Computed values

| formula | space group | case | theory | remark | result |
|---|---|---|---|---|---|
| Mg3Ru2 | P4132 | r2SCAN structure | LAK + Boltzmann transport with a constant mean free path | not checked against measurements | Δρ_⊥/ρ_0 (orbital, averaged over three axes, Bλ = 100 T·nm) 0.83 %; Δρ_⊥/ρ_0 (orbital, averaged over three axes, Bλ = 1000 T·nm) 39 %; orbital contribution to the longitudinal magnetoresistance at Bλ = 100 T nm, averaged over x, y and z 0.49 %; orbital contribution to the longitudinal magnetoresistance at Bλ = 1000 T nm, averaged over x, y and z 12 % |
| Ga–P bond cleavage in Ga(OH)2(H2O)-PH2 (a cluster model of GaP) by HF in aqueous solution | - | 1 further explicit water, etchant at 1 mol/L, a path on which the metal first binds the new group | DLPNO-CCSD(T)/CBS//B3LYP-D4 plus ωB97M-V/SMD solvation | this method missed its lab check; the metal has fewer neighbors than in many solids, so may react far more easily than its film; the metal may hold too few waters; ωB97M-V's barriers on metals are below measured ones | ΔG‡ at 25 °C (maximum rise in G from the reactants or any prior minimum) 71.4 kJ/mol; log10 of the Eyring rate constant per bond (s⁻¹) at 25 °C and 1 M etchant 0.3 |
| gas-phase protolysis CoCp2 + HI → CoCpI + CpH | - | - | ωB97X-D3(BJ) | - | transition-state entropy at 298 K and 1 bar (relative to the separated reactants, doublet path, step 1 of 2) -145.3 J/(mol K); zero-point contribution to the transition-state enthalpy (relative to the separated reactants, doublet path, step 1 of 2) 5.2 kJ/mol |
| gaseous Nb(NtBu)Br⁺ | - | doublet, cation of: bromo(tert-butylimido)niobium | ωB97X-D3(BJ) | - | zero-point energy correction 3.490 eV |
| initially bare surface of amorphous HfO2 with sulfur replacing 7.5 oxygen atoms per square nanometer | - | 1.20 nm² cell | r²SCAN+rVV10 | a rebuilt layer, which a real surface needn't reach; from a provisional projection; one patch of a glass that a learned potential made; the slab may be too thin | ICOHP before modification, averaged over the intact back bonds between O and lifted surface Hf bound to 3 added S -5.80 eV; ICOHP on the modified surface averaged over the intact backbonds to O neighbors of a raised surface Hf bearing 3 added S -6.59 eV |
| V_O–2F complex near the interface of a-Al2O3 on a-InGaZnO4 | - | 0.4 Å into the amorphous Al2O3 from interface 2 | r2SCAN | one site in one model; includes a wider rearrangement of the stack; an unsure charge correction; a lower structure may be missing; not checked against measurements | defect passivation energy, F2 molecule reference, mid-gap Fermi level of amorphous InGaZnO4 (negative = energy released) -6.33 eV; passivation energy from 2 HF with H2 as by-product, negative when exothermic, Fermi level mid-gap in amorphous InGaZnO4 -0.69 eV |
| monoclinic ZrO2(010) between TiN(001) electrodes | - | Ti atom (bonded to 5 N at 2.01 to 2.13 Å; in the electrode's outer plane) in a stack | r2SCAN | one small model of the interface; the stack has a lower, rebuilt form; the stack's own moments are left out | ground-state QTAIM charge of Ti 1.77 e |
| Pt (platinum) | Fm-3m, no. 225 | freestanding [110]-oriented nanowire, 1.72 nm in diameter,, 43 atoms per repeat, 300 K, current along the wire | r²SCAN on rescaled PBEsol geometries | not checked against measurements; the k-mesh may miscount a channel | conductance in the ballistic limit (Fermi energy shifted by -0.2 eV) 39.8 G₀; conductance in the ballistic limit (Fermi energy shifted by -0.1 eV) 41.5 G₀; conductance in the ballistic limit (Fermi energy shifted by +0.1 eV) 38.6 G₀; conductance in the ballistic limit (Fermi energy shifted by +0.2 eV) 34.6 G₀ |
| polar orthorhombic (Pca21) Hf0.5Zr0.5O2 with In on 6.25% of the cation sites and Ta on 6.25% of the cation sites | - | stress-free, one quasi-random Hf14Zr14In2Ta2O64 cell | r²SCAN+rVV10 | - | crystal volume per cation-sublattice site 33.44 Å^3; mean polar displacement of the anions from their fluorite sites 0.286 Å |
| Al5W | P6322, no. 182 | aluminum–tungsten divacancy | PBEsol + transition-state theory with r²SCAN vibrations | the same calculation in r2SCAN missed its lab check on diffusion in compounds; a lower path may exist | log₁₀(D_d / cm² s⁻¹) of the defect itself at 300 °C, perpendicular to the c axis -32.4 |
| amorphous phase of In-Ga-Zn-O with 1:3:2 cation stoichiometry | - | Ga atom (neighbours O at 1.81, 1.83 and 1.84 Å; H at 1.68 Å; nearest metal Ga at 2.86 Å; 1.68 Å from the defect) at an O vacancy holding two H (charge +2; as one H on metal and a hydroxyl; the missing O was bonded to 2 Ga and 1 Zn; nearest metals Ga at 1.9 Å, Ga at 2.0 Å, Zn at 2.9 Å, Ga at 3.3 Å and Ga at 3.3 Å) | r²SCAN ΔSCF | not checked against measurements; a learned potential made the glass; without the cell's charged background, about 0.2 eV higher per unit of positive charge | XPS chemical shift ΔE_b of the Ga 2p level relative to its mean in the defect-free film 0.76 eV |
| the gas-phase reaction Ga(NMe2)3 + H2O → Ga(NMe2)2(OH) + HNMe2 | - | - | ωB97M(2)//PBE0-D3(BJ) | not checked against measurements | heat of reaction at 298 K (ΔH, negative if exothermic) -23.5 kJ/mol |
| Si(100)-(2×1), with one H on each dimer atom | - | reaction Si-H* + MoCl5 → Si-MoCl4* + HCl, 1.18 nm² cell | r²SCAN+rVV10 | - | H–Cl separation at the saddle point for the bond that forms 1.58 Å; Mo–Si separation at the saddle point for the bond that forms 2.86 Å; d_TS(Si–H) of the bond cleaved in the reaction 1.83 Å; d_TS(Mo–Cl) of the bond cleaved in the reaction 2.63 Å; lower bound on the imaginary frequency of the transition state 465 cm^-1; ΔE_ZPE of the transition state with respect to the isolated reactants -0.07 eV |
| polar orthorhombic (Pca21) HfO2 with Al on 6.25% of the cation sites and compensating vacancies on 1.56% of the O sites | - | (001) film at +1% biaxial strain, one quasi-random Hf30Al2O63 cell, lowest unconstrained path found for polarization reversal in 32 formula units | PBEsol | not checked against measurements | ferroelectric switching energy barrier 36.7 meV per formula unit |
| isolated neutral S–Ni atom pair | - | lowest electronic state found, spin-unrestricted | scalar-relativistic r²SCAN | spin-contaminated, so the true ground state's may differ | N_α − N_β at R = 0.2 Å 0.00 |
| H3O⁺-mediated Ge–Te bond hydrolysis in GeH2(OH)–TeGeH3 (GeTe cluster model) in aqueous solution | - | 3 further explicit waters, etchant at 1 mol/L, a second alternative to the lowest path found, direct path with no adduct | PBE0-D3(BJ)/SMD//B3LYP-D4 | this method missed its lab check; the vibrations don't confirm a saddle; probably too high, as the hydronium must stay beside the bond | ΔG‡ at 25 °C (maximum rise in G from the reactants or any prior minimum) 104.6 kJ/mol |
| rutile germanium dioxide | - | V_O center, charge +2 | r2SCAN | - | Q_O (Bader, single atom at r = 3.9 Å from the defect centre) -1.31 e |
| α-cristobalite SiO2(101) surface with 4.9 single silanol groups per nm² | - | C atom (in C10H29N4Ta; bonded to 3 H and C; one of 3 alike) of reacted Ta(NtBu)(NMe2)3 (turned into C10H29N4Ta (with H2 from the slab, on O)), coverage 0.61 per nm² | HSE06 ΔSCF on r²SCAN+rVV10 geometries | not checked against measurements; other products may be lower | core-level C 1s binding-energy shift (relative to C bonded to 3 H and C in gaseous Ta(NtBu)(NMe2)3) 0.67 eV |
| rupture of the Si–N linkage upon HF2⁻ attack on Si(NHSiH3)2(OH)–NHSiH3 (a molecular model of silicon nitride) in aqueous media | - | 3 further explicit waters, etchant at 1 mol/L, an alternative to the lowest path found, associative path | DLPNO-CCSD(T)/CBS//B3LYP-D4 plus ωB97M-V/SMD solvation | this method missed its lab check; ωB97M-V's Si-N barriers are far below those from measured etch rates | ΔG‡ at 25 °C (maximum rise in G from the reactants or any prior minimum) 73.1 kJ/mol |
| the reaction CH3CCH* → CH3CC* + H* on Al/Sc-terminated Al3Sc(111) | - | - | harmonic transition-state theory on RPBE//rev-vdW-DF2 | - | 200 °C forward rate constant, log10(k/s⁻¹) -0.7; 300 °C forward rate constant, log10(k/s⁻¹) 1.8; 400 °C forward rate constant, log10(k/s⁻¹) 3.5; log10 k_b (s⁻¹ per site, unit coverages) at 300 °C 6.0; log10 of the reactive uptake coefficient per gas-surface collision at T = 300 °C -3.3 |
| CH3CH2CH3(ads) on Ir(111) | - | - | rev-vdW-DF2 | - | d(C–C) in the adsorbate 1.52 Å; C–H bond distance in the adsorbate 1.14 Å |
| Si vacancy near the heterointerface of Si0.75Ge0.25 coherently grown on Si(001) | - | 4.8 Å into the Si from interface 1, at a site bonded to 4 Si | TASK | one site in one model; one charge is only metastable; the same calculation in HSE06 missed its lab check | +2/+1 CTL relative to the Si0.75Ge0.25 VBM -0.31 eV; +1/0 CTL relative to the Si0.75Ge0.25 VBM -0.26 eV |
| COOH* dissociation into CO* and OH* on W(110) | - | - | optB88-vdW//rev-vdW-DF2 | not checked against measurements | reaction energy with each species adsorbed separately -1.10 eV |
| Sc-terminated ScSi(010) with one Si atom 0.4 Å below the surface replaced by F | - | axes c < a < b, F relaxes off the site | rev-vdW-DF2 | run without spin, though it may be magnetic | F height above the topmost atoms of the clean surface 1.16 Å; F displacement from the ideal lattice site 2.00 Å; shortest F–Sc distance 2.11 Å; atoms-in-molecules (AIM) charge of fluorine -0.82 e; max. host atom displacement 0.18 Å |
| the reaction CH3N(CH)CH2* + O* → CH3N(C)CH2* + OH* on Mo(110) | - | - | rev-vdW-DF2 | not checked against measurements | reaction energy with each species adsorbed separately 0.75 eV |
| gas-phase dissociative ionization e⁻ + Ta(NtBu)(NEt2)2 → Ta(NtBu)(NEt2)⁺ (rearranged) + NEt2 + 2 e⁻ | - | - | r²SCAN-D4//ωB97X-D3(BJ) | not checked against measurements | thermodynamic threshold (T = 0 K) 9.44 eV |
| electron-attachment-induced fragmentation of vapor-phase SiClBr3 into SiClBr2⁻ and neutral Br | - | - | B2GP-PLYP-D3(BJ)//ωB97X-D3(BJ) | not checked against measurements | thermodynamic threshold (T = 0 K) 0.78 eV |
| formation of Al(N(CH3)2)3* and F* from Al(N(CH3)2)3F* on the Al3Ti(110) slab terminated by Al atoms | - | - | r²SCAN+rVV10//rev-vdW-DF2 | the same calculation in rev-vdW-DF2 missed its lab check | E_TS − E_IS, with the adsorbed reactant as initial state 0.58 eV |
| amorphous phase of In-Ga-Zn-O with 4:2:3 cation stoichiometry | - | O atom (bonded to 2 In and 1 Ga; 3.15 Å from the defect) at an O vacancy holding two H (charge +2; as one H on metal and a hydroxyl; the missing O was bonded to 2 In and 2 Ga; nearest metals Ga at 1.8 Å, Ga at 2.2 Å, In at 2.4 Å, In at 2.5 Å and Zn at 3.5 Å) | r2SCAN | such values missed their lab check; a learned potential made the glass | C_Q(¹⁷O) 5.38 MHz; EFG tensor asymmetry 0.14 |
| amorphous Si3N4 film surface with NH2 and NH site densities of 4.3 and 4.3 nm⁻², respectively | - | reaction Ru(tmm)(CO)3 → Ru(tmm)(CO)2* + CO (Ru(tmm)(CO)3 = tricarbonyl(trimethylenemethane)ruthenium) at a full inhibitor layer of methanesulfonic acid (bound by MeSO3H + NH2* → CH3SO3* + NH3; 3.4 per nm²), 1.16 nm² cell | ωB97M-V//r²SCAN+rVV10 | not checked against measurements; from a constrained structure, not a true saddle; its edge-sharing tetrahedra may be unusually reactive; one patch of a glass that a learned potential made; the slab has a lower form | saddle-point energy relative to the isolated reactants 2.97 eV; activation barrier from the adsorbed state 3.71 eV; ΔE_TS = E_TS(with inhibitor) − E_TS(without inhibitor), best site on each surface 2.12 eV |
| F⁻ attack on a GaF2(H2O)-OGa(OH)2(H2O) cluster representing Ga2O3 with Ga–O bond rupture in aqueous medium | - | 3 further explicit waters, etchant at 1 mol/L, a path on which the metal first binds the new group | ωB97M-V/SMD//B3LYP-D4 | this method missed its lab check; includes the metal's uptake of water; the metal may hold too few waters; forms with a further bridge, which can be much lower, were left out | Gibbs free energy of the reactant complex relative to the separated reactants at 25 °C -6.9 kJ/mol; Gibbs free energy of the first transition state (Ga-F bond formation) relative to the separated reactants at 25 °C 12.2 kJ/mol; G_rel of the intermediate after coordination of a new non-water ligand to the metal and before bond cleavage (25 °C, reference: separated reactants) -29.8 kJ/mol; Gibbs energy of the Ga–O cleavage transition state (TS2) at 25 °C measured from the reactants at infinite separation 1.7 kJ/mol; ΔG(separated reactants → product complex) at 25 °C -11.5 kJ/mol |
| amorphous Al2O3 with 7.2 OH per nm² | - | reaction MoCl5 → MoCl4* + Cl* at a full inhibitor layer of methanesulfonic acid (bound by MeSO3H + OH* → CH3SO3* + H2O; 3.6 per nm²), 1.11 nm² cell, gas at 10 Pa | transition-state theory on optB88-vdW//r²SCAN+rVV10 | not checked against measurements; one patch of a glass that a learned potential made; the slab has a lower form; with estimated vibrations | log10 of the forward rate constant from the adsorbed state (s⁻¹) at 400 °C -6.8 |